| Formula | Symmetry | Case | Theory | Strain normal to the (0001) plane [%] |
|---|---|---|---|---|
| Hg2SSe | P3m1 | biaxially strained by -1% in the (0001) plane | DFT (PBE) | 0.813 |
| Cd2SeTe | P3m1 | biaxially strained by -1.6% in the (0001) plane | DFT (PBEsol) | 1.357 |
| TaNbC2 | P-6m2 | biaxially strained by -0.8% in the (0001) plane | DFT-LDA | 0.242 |
| MgZnO2 | P3m1 | biaxially strained by +1% in the (0001) plane | DFT (PBE) | -1.065 |